{"formula": "Ga₆YCa₂", "sg": "P6/mmm", "case": "(10-10) facet, 19.0-Å-thick slab", "xc": "WC", "average DOS within approximately ±0.2 eV of the Fermi level [states/eV per atom]": 0.504}
{"formula": "anti-ThCr2Si2-type BiLa₂O₂", "case": "Pd at the Bi position (PdBi), 1 of 5 replaced", "xc": "r²SCAN-L", "average DOS within approximately ±0.4 eV of the Fermi level [states/eV per atom]": 0.196}
{"formula": "Mn2Ni3Ge", "sg": "R-3m", "case": "Sb substituting for Ge, 1 in 4", "xc": "hybrid DFT (HSE06)", "average DOS within approximately ±0.4 eV of the Fermi level [states/eV per atom]": 0.297, "spin polarisation near the Fermi level [%]": -31.95, "total spin magnetic moment of the cell [μB]": 39.59, "maximum local spin moment [μB]": 4.341}
{"formula": "Ca4La", "sg": "R-3m", "case": "(11-20) surface, 7.6 Å film", "xc": "r²SCAN+SOC", "average DOS within approximately ±0.2 eV of the Fermi level [states/eV per atom]": 1.228}
{"formula": "Ni₅CoSi₆", "sg": "Pmm2", "case": "neutral Si-on-Ni antisite defect (SiNi) (site 2 of 5), 48-atom supercell, elemental reference states", "xc": "DFT (r2SCAN)", "E_f [eV]": 3.38}
{"formula": "Au₆Ba₂Ge₃", "sg": "P-62m", "xc": "r²SCAN+SOC", "remark": "doubtful: it includes the strain energy of another functional's geometry", "E_form [eV per atom]": -0.48}
{"formula": "Zr₃Hf₂Se₁₀", "sg": "P-1", "case": "As at the Se position (AsSe) (site 3 of 5), 1 of 20 replaced", "xc": "MS-B86bl", "remark": "doubtful: it includes the strain energy of another functional's geometry", "substitution energy E_sub [eV]": 2.17}
{"formula": "InGaBAs3", "sg": "P1", "case": "neutral In vacancy (site 2 of 2), 24-atom cell, from the pure elements", "xc": "SevenNet-l3i5 (machine-learned potential)", "E_f [eV]": 0.98}
{"formula": "RuB", "sg": "Immm", "case": "(0 1 0) facet, 9.8-Å-thick slab", "xc": "r²SCAN+SOC", "specific surface energy [J/m^2]": 3.21}
{"formula": "Al₃GaN₂As₂", "sg": "P1", "xc": "DFT (r2SCAN)", "a-axis lattice constant [Å]": 3.554, "cell parameter along the b axis [Å]": 6.137, "c-axis lattice parameter [Å]": 6.712, "ρ [g/cm^3]": 4.346, "average nearest-neighbour interatomic distance [Å]": 2.076, "mean Ga NN distance [Å]": 1.991}
{"formula": "PbSn2S2Se", "sg": "Cmc21", "xc": "DFT (LDA)", "remark": "doubtful: it includes the strain energy of another functional's geometry", "E_form [eV per atom]": -0.43}
{"formula": "Hf3Co2Au3", "sg": "P-62m", "case": "(10-10) surface, 18.0 Å film", "xc": "DFT (PBEsol)", "electron work function [eV]": 3.98}
{"formula": "GaCr₂C MAX phase", "case": "Re at the Cr position (ReCr), 1 of 16 replaced", "xc": "TM", "remark": "doubtful", "average DOS within approximately ±0.4 eV of the Fermi level [states/eV per atom]": 0.806, "spin polarisation near the Fermi level [%]": 0.39, "total spin magnetic moment of the cell [μB]": 0.237, "maximum local spin moment [μB]": 1.314}
{"formula": "SnBe₃Ru₈Cr₄", "sg": "Pm-3m", "xc": "DFT (r2SCAN)", "E_form [eV per atom]": -0.05}
{"formula": "Na5CuO2Te", "sg": "P4/mmm", "xc": "DFT (r2SCAN)", "a-axis lattice constant [Å]": 4.699, "c-axis lattice parameter [Å]": 8.320}
{"formula": "AlSc₅N₆", "sg": "Pmmm", "case": "neutral vacant Sc site (VSc) (site 3 of 3), cell size N_atoms = 48", "xc": "DFT (LDA)", "remark": "doubtful", "total spin magnetic moment of the cell [μB]": 0.467, "maximum local spin moment [μB]": 0.060}
{"formula": "FeKCl₄", "sg": "P2₁/c", "case": "(0 0 1) facet, 9.7-Å-thick slab", "xc": "hybrid DFT (HSE06)", "magnetization M [μB/atom]": 0.83}
{"formula": "AlPdPt₆", "sg": "P4/mmm", "case": "neutral Pt-on-Al antisite defect (PtAl), cell size N_atoms = 32", "xc": "DFT (r2SCAN)", "average DOS within approximately ±0.4 eV of the Fermi level [states/eV per atom]": 0.989}
{"formula": "ZrNiCuZn", "sg": "F-43m", "case": "neutral Cu vacancy, 32-atom cell", "xc": "DFT (PBEsol)", "average DOS within approximately ±0.4 eV of the Fermi level [states/eV per atom]": 0.725}
{"formula": "Cu₄Ni₄Pd", "sg": "I4/mmm", "case": "(1 1 0) facet, 10.7-Å-thick slab", "xc": "MS-B86bl", "magnetization M [μB/atom]": 0.33}
{"formula": "B2 MnNi", "xc": "hybrid DFT (HSE06)", "average DOS within approximately ±0.4 eV of the Fermi level [states/eV per atom]": 0.129, "spin polarisation near the Fermi level [%]": 90.52, "maximum local spin moment [μB]": 3.990}
{"formula": "Ni₂Y₃Si₂", "sg": "Immm", "case": "(0 1 0) facet, 10.1-Å-thick slab", "xc": "hybrid DFT (HSE06)", "remark": "doubtful: it includes the strain energy of another functional's geometry", "specific surface energy [J/m^2]": 1.61}
{"formula": "LuNbO4", "sg": "I41/amd", "xc": "HSE06+BSE", "remark": "doubtful", "binding energy of the first direct exciton [eV]": 0.730, "lowest bright exciton energy [eV]": 5.245}
{"formula": "IrNiSe4", "sg": "C2/m", "case": "sheet, 1 layer", "xc": "rVV10", "cleavage energy E_cl [J/m^2]": 0.75}
{"formula": "K2NiF4-type Ca₂SiO₄", "sg": "I4/mmm", "case": "vanadium at the Si position, 1 of 9 replaced", "xc": "DFT (PBEsol)", "total spin magnetic moment of the cell [μB]": 1, "maximum local spin moment [μB]": 0.777}
{"formula": "GaIn₃Te₄", "sg": "Cmmm", "xc": "DFT (r2SCAN)", "average DOS within approximately ±0.4 eV of the Fermi level [states/eV per atom]": 0.408}
{"formula": "pinchite (Hg₅O₄Cl₂)", "xc": "DFT (LDA)", "theoretical E_gap (HOMO-LUMO) [eV]": 0.114}
{"formula": "Pt₂S₂SeTe", "sg": "P2/m", "case": "neutral S-on-Se antisite defect (SSe), cell size N_atoms = 24", "xc": "DFT (LDA)", "average DOS within approximately ±0.4 eV of the Fermi level [states/eV per atom]": 0.252}
{"formula": "AgPdLa₂Ge₂", "sg": "P-6m2", "case": "(11-20) facet, 11.0-Å-thick slab", "xc": "HISS", "average DOS within approximately ±0.2 eV of the Fermi level [states/eV per atom]": 0.524}
{"formula": "PtBa₄P", "sg": "C2/c", "xc": "PET-OMAD-S (machine-learned potential)", "bulk modulus B [GPa]": 19}
{"formula": "Nb2Sb12Te21", "sg": "R-3", "case": "far pair", "xc": "DFT (r2SCAN)", "theoretical E_gap (HOMO-LUMO) [eV]": 0.000}
{"formula": "Al16P10SiAs5", "sg": "P1", "case": "close pair", "xc": "hybrid DFT (HSE06)", "remark": "doubtful: it includes the strain energy of another functional's geometry", "pair interaction energy (negative = attractive) [eV]": -0.983}